DFT results

| Crystal | Symmetry | Case | Theory | Result |
|---|---|---|---|---|
| GaNaO6Ti2 | Amm2, no. 38 | compare: mixture | GGA-PBEsol | volume calculated with the PBEsol functional 12.12 Å^3/atom; PBEsol formation energy -2.614 eV atom⁻¹ |
| BeMnO2 | P-4m2 | compare: mixture | GGA-PBEsol | volume calculated with the PBEsol functional 8.90 Å^3/atom; PBEsol formation energy -1.994 eV atom⁻¹; largest magnetic moment on any atom in GGA-PBEsol 3.26 μB |